Computed values

Compound & Space group & System & Theory & Remark & Result \\
\hline
surface reaction BNB_ads → BN_ads + B_ads on single-crystal Ir(211) & - & - & harmonic transition-state theory on rev-vdW-DF2 & this method missed its lab check on barriers & log10 of the forward rate constant in s⁻¹ (200 °C) 0.0; log10 of the forward rate constant in s⁻¹ (300 °C) 2.2; log10 of the forward rate constant in s⁻¹ (400 °C) 3.8; log10 of the backward rate constant in s⁻¹ (300 °C, per site at unit coverages) -2.9 \\
AlMe2Cl adsorbed on amorphous HfO2 with 6.7 F per nm² & - & coverage 0.84 per nm², intact & r2SCAN+rVV10 & one small patch, and a learned potential made the glass; the surface is metastable, as it has a lower form & shortest bond from adsorbate Cl to surface Hf 2.66 Å; shortest bond from adsorbate Al to surface O 1.88 Å; largest change in Al-Cl bond length on adsorption 0.172 Å; largest change in Al-C bond length on adsorption 0.034 Å \\
elementary step CH$_2$OH* → CH$_2$* + OH* over the Si termination of hexagonal MoSi$_2$(10-11) & - & - & harmonic transition-state theory on r2SCAN+rVV10//rev-vdW-DF2 & the same calculation in rev-vdW-DF2 missed its lab check on barriers & log10 of the backward rate constant in s⁻¹ (300 °C, per site at unit coverages) -8.9 \\
clean (100)-oriented TiN surface & - & (1-ethyl-1,4-cyclohexadiene)(ethylbenzene)ruthenium adsorbed on a full inhibitor layer of 3-hexyne (bound by hexyne → C6H9* + ½ H2; 2.8 per nm²), 1.78 nm² supercell & transition-state theory on rev-vdW-DF2//r2SCAN+rVV10 & not checked against measurements; with estimated vibrations & log10 of the rate constant of molecular desorption in s⁻¹ (150 °C) 11.8 \\
rutile tin dioxide & - & point defect In$_{\mathrm{Sn}}$, charge-state-specific ground-state geometry & HSEsol & not checked against measurements & transition level above valence band (+1/0) 0.19 eV; pressure coefficient of the transition level's height above the valence band (+1/0) -6 meV/GPa; pressure coefficient of the transition level's depth below the conduction band (+1/0) 59 meV/GPa \\
reactant complex (RC) for HfCl$_4$ + SiH$_3$OSiOSiH$_3$ → Hf(SiCl(OSiH$_3$)$_2$)Cl$_3$ (gas phase) & - & singlet; second reactant: a molecular model of a twofold Si, which is a silylene; surface modeled: silica & ωB97M-V//ωB97X-D3(BJ) & not checked against measurements & enthalpy at 298 K relative to the separated reactants -73.2 kJ/mol \\
single Fe adatom on free-standing graphene with a divacancy whose reconstruction gives three five-membered and three seven-membered rings & - & - & HSE06+rVV10 on r2SCAN+rVV10 geometries & not checked against measurements; assumes that the spin changes freely & barrier to pass through the sheet from where it lands 3.27 eV \\
BAs & F-43m & inclusion of four hexagonally stacked layers on (111), both faces together & LDA on r2SCAN geometries & not checked against measurements & fault energy 86.7 mJ/m² \\
one Sb atom on suspended single-layer 1T-SnS$_2$ with a closest-spaced pair of V_S, one per face & - & - & HSE06+rVV10 on r2SCAN+rVV10 geometries & the same calculation in r2SCAN+rVV10 missed its lab check & binding energy (at its deepest site, against the free atom, positive if bound) 2.30 eV; energy relative to the free atom (at the transition state for passing through) -0.22 eV; energy relative to an adatom on the pristine sheet (at its deepest site) -1.61 eV; energy relative to an adatom on the pristine sheet (at the transition state for passing through) 0.47 eV \\
Be-doped monoclinic Hf$_{0.5}$Zr$_{0.5}$O$_2$ (P21/c) with Be on 3.12% of cation sites and charge-compensating vacancies on 1.56% of O sites & - & lattice-matched to the polar phase's (001) plane under -2% biaxial strain, own minimum-energy orientation, cation disorder from a single Zr$_{16}$Hf$_{15}$BeO$_{63}$ SQS & DFT-r2SCAN & not checked against measurements & mean static permittivity (at fixed strain) 17.8; static permittivity normal to the film (at fixed strain, with its long axis along the film's normal and its twofold axis in the film's plane) 15.3; mean optical permittivity 4.66; lowest principal static permittivity (at fixed strain) 15.0; middle principal static permittivity (at fixed strain) 19.0; highest principal static permittivity (at fixed strain) 19.2 \\
Wulff shape of non-polar orthorhombic (Pbcn) Hf0.5Zr0.5O2 & - & with water at a chemical potential of -1.0 eV from a free molecule's energy at 0 K, built from the faces (001), (010), (011), (100), (101), (110), (111) & r2SCAN+rVV10 & not checked against measurements & area share of the (110) faces 0.0 %; area share of the (111) faces 64 %; area share of the (010) faces 10 %; area share of the (100) faces 10 %; area share of the (001) faces 16 %; area share of the (011) faces 0.0 % \\
Al(iPr-amd)Cl2 adsorbed on Al/Co-terminated CoAl(110) & - & iPr-amd: N,N'-diisopropylacetamidinate & detailed balance with unit sticking on r2SCAN+rVV10//rev-vdW-DF2 & the same calculation in rev-vdW-DF2 missed its lab check on binding energies; the program warned about an electronic state; the slab's lower magnetic state isn't used & log10 of the desorption rate constant in s⁻¹ (200 °C) -0.1; log10 of the desorption rate constant in s⁻¹ (300 °C) 3.5; log10 of the desorption rate constant in s⁻¹ (400 °C) 6.0 \\
amorphous TiO2 with 4.1 OH per nm² & - & HfCl4 adsorbed on a full inhibitor layer of bis(dimethylamino)dimethylsilane (bound by SiMe2(NMe2)2 + H* → SiC4H12N* + C2H7N; 2.0 per nm²), 1.46 nm² cell & rev-vdW-DF2//r2SCAN+rVV10 & not checked against measurements; one patch of a glass that a learned potential made & molecular adsorption energy (negative if bound) -0.91 eV \\
clean (110) facet of Mo & - & inhibitor layer of CF3C2H4SH (bound by CF3C2H4SH → C3H4SF3* + ½ H2), 1.54 nm² supercell & RPBE//r2SCAN+rVV10 & r2SCAN+rVV10 missed its lab check on layers' densities and losses; its electronic state is in doubt & reaction energy per added molecule (from 0 to 0.7 per nm²) -1.62 eV; reaction energy per added molecule (from 0.7 to 1.3 per nm²) -1.84 eV; reaction energy per added molecule (from 1.3 to 2 per nm²) -1.78 eV; reaction energy per added molecule (from 2 to 2.6 per nm²) -1.41 eV; reaction energy per added molecule (from 2.6 to 3.3 per nm²) -1.38 eV; reaction energy per added molecule (from 3.3 to 3.9 per nm²) -1.20 eV \\
aluminum phosphide (AlP) & F-43m & Shockley partial with its Burgers vector at 90° to the dislocation line, Burgers vector 1/6⟨112⟩, line along ⟨110⟩, glide plane (111), core structure: glide set, with the single-period reconstruction, dipole array with cores 19 Å apart & dielectric-dependent r2SCAN hybrid on r2SCAN geometries & the same calculation in r2SCAN missed its lab check; the cell has little or no gap, so it may not be converged & core energy above that of the lowest structure in r2SCAN (mean of the Al and P cores) 0.045 eV/Å \\
IGZO (InGaZnO$_4$) & P2/m & point defect Co$_{\mathrm{Ga}}$, Ga and Zn ordered in rows, charge +1, spin 3/2, about Cs symmetry, nucleus: Ga with 5 O at 1.86 to 2.14 Å, 3.32 Å from the atom with the most spin, mean of 2 alike & DFT-HSE06 & the ground state is unsure; the sign means little, as η is near 1 & quadrupole coupling eQVzz/h of ⁶⁹Ga -10.3 MHz; field-gradient asymmetry η 0.95 \\
the (503)[010] symmetric tilt grain boundary in β-Sn & - & - & DFT-r2SCAN & r2SCAN puts another bulk phase lower; may depend on the cell's size; the boundary is a wide layer & radius of the largest interstitial hole, to the nearest nucleus 2.62 Å \\
L12 ZrIr3 & Pm-3m & - & DFT-r2SCAN & not checked against measurements & ballistic conductance per area (across the (001) plane) 0.905 ×10¹⁵ S/m²; ballistic conductance per area (across the (110) plane) 0.879 ×10¹⁵ S/m²; ballistic conductance per area (across the (111) plane) 0.889 ×10¹⁵ S/m²; ballistic conductance per area (mean over all planes) 0.892 ×10¹⁵ S/m² \\
H at a subsurface interstitial site of the Al/Ir-terminated IrAl(110) surface & - & 2.0 H nm⁻², minimum-energy site for 2.15 Å ≤ depth ≤ 4.3 Å & rev-vdW-DF2 & - & height of H above the clean surface's top atoms -3.09 Å; distance from H to the nearest Ir 1.67 Å; distance from H to the nearest Al 2.01 Å; Bader charge of H -0.31 e \\
an isolated pair of neutral Ti and Zr atoms & - & lowest electronic state found, relative to the separate atoms & scalar-relativistic MP2 & not checked against measurements & interaction energy (0.8 Å apart) 306.5 eV; interaction energy (0.9 Å apart) 183.7 eV; interaction energy (1 Å apart) 114.0 eV; interaction energy (1.1 Å apart) 69.97 eV; interaction energy (1.2 Å apart) 41.95 eV \\
gaseous ZrOCl2⁺ & - & doublet, cation of: dichlorooxozirconium & ωB97X-D3(BJ) & - & Zr-O distance 1.916 Å; Zr-Cl distance (center to ligand) 2.254 Å; Cl-Zr-Cl angle 115 degrees; Cl-Zr-O angle 108 degrees \\
H-covered Si(001)-2×1, with one P atom just under the site & - & reaction SiH2(g) + H* → SiH3* (insertion in a surface bond) at a surface Si atom, 2.36 nm² surface cell & r2SCAN+rVV10 & - & length of the new Si-Si bond in the product 2.34 Å; length of the new Si-H bond in the product 1.48 Å \\
trimethylsiloxy-functionalized α-cristobalite SiO$_2$(101) (2.4 OSiMe3 and 2.4 OH per nm²) with adsorbed GeCl$_4$ & - & molecular adsorption, coverage 0.61 nm⁻² & r2SCAN+rVV10 & distant slab atoms move, so it may depend on the cell's size; one of several forms of this termination & deformation energy of the surface 0.09 eV; deformation energy of the adsorbate 0.01 eV; interaction energy of the deformed adsorbate and surface -0.49 eV; nonlocal dispersion term of the adsorption energy -0.34 eV; zero-point energy change on adsorption 0.01 eV; highest harmonic wavenumber of the adsorbate 449 cm-1 \\
gas-phase dissociative electron attachment e⁻ + SbH2(NHMe) → SbH2⁻ + NHMe & - & - & B2GP-PLYP-D3(BJ)//ωB97X-D3(BJ) & not checked against measurements & thermochemical threshold energy at 0 K 1.05 eV \\
Ru(0001), with a quarter layer of O in hcp hollows (2×2) & - & surface Ru atom (bonded to H and 9 Ru, and to Si of the adsorbate; 1.2 Å below the adsorbate-free surface's top heavy atom) beside reacted SiH2Cl2 (split into ClHSi (on O and Ru), H (on Ru) and Cl (on Ru)), coverage 0.99 per nm² & r2SCAN on r2SCAN+rVV10 geometries & other products may be lower & Bader charge of Ru (ground state) -0.31 e; Bader charge of Ru (with the core hole, counting its charge) -0.60 e \\
gas-phase ion-pair formation e⁻ + AlMe2(O2CH) → AlMe(O2CH)⁺ + CH3⁻ + e⁻ & - & - & B2GP-PLYP-D3(BJ)//ωB97X-D3(BJ) & not checked against measurements & thermochemical threshold energy at 0 K 9.96 eV \\
bare W(110) & - & trimethylaluminium adsorbed on a full inhibitor layer of (dimethylamino)trimethylsilane (bound by SiMe3(NMe2) → SiC5H14N* + ½ H2; 2.0 per nm²), 1.48 nm² cell & r2SCAN+rVV10 & - & shortest distance from the molecule's Al to an inhibitor's C 2.67 Å; height of the precursor's Al above the undisturbed layer's top heavy atom 1.5 Å; net Bader charge of the adsorbed molecule -0.01 e \\
oxygen vacancy in amorphous In–Ga–Zn–O (In:Ga:Zn = 2:3:1) & - & - & HSE06 + transition-state theory with r2SCAN prefactors & a learned potential made the glass; not checked against measurements & standard deviation over samples of the activation energy of the defect's diffusivity (charge +2, 100 to 400 °C) 0.31 eV \\
adsorbed GeH$_4$ on unpassivated Si(100) with a p(2×2) buckled-dimer reconstruction & - & molecular adsorption, coverage 0.85 nm⁻² & r2SCAN+rVV10 & at best metastable, as a reacted form is lower in r2SCAN+rVV10 & shortest bond from adsorbate H to surface Si 1.78 Å; largest change in Ge-H bond length on adsorption 0.104 Å \\
the reaction CH3CH(CH3)OH* → CH3CH(CH3)O* + H* on Si-terminated C54-TiSi2(111) & - & - & RPBE//rev-vdW-DF2 & not checked against measurements & reaction energy (each species adsorbed separately) -0.52 eV \\
germanium (Ge) & P6$_3$/mmc & interstitial He at the I3 (T2) stacking fault on (0001), net charge 0 e & r2SCAN (VASP) & not checked against measurements & segregation energy (on the lowest site in or beside the fault, negative if bound) -0.006 eV \\
Si2N2O on Si(001) & - & Si dangling bond (backed by three Si, a centre of the Pb family) near the interface, 0.8 Å into the Si from interface 1, total charge 0, reaction: Si-H → H in one of that atom's back bonds & HISS & one path at one site in one model; the same calculation in HSE06 missed its lab check & forward barrier 1.90 eV \\